Computed values

Ni3Be2Si (space group P-3m1, #164), gap: HSE06, wavelength: 207, period: 100, width: 30, height: 150 | Meep, on r2SCAN+rVV10 | WGP extinction ratio at 207 nm: 24.6 dB | wire-grid polarizer transmittance at 207 nm: 33 %
LiHgCl3 (space group Pnma, #62) | r2SCAN+rVV10 | density: 4.46 g/cm3 | energy above the lowest-energy combination of other phases: 67 meV/atom | E_coh: 2.55 eV/atom
Cu2B2Se3S (space group C2, #5) | an optimally tuned hybrid with spin-orbit coupling | calculated bandgap energy: 2.50 eV
CaNiPd3O8 (space group R-3m, #166) | r2SCAN | E_f: -1.07 eV/atom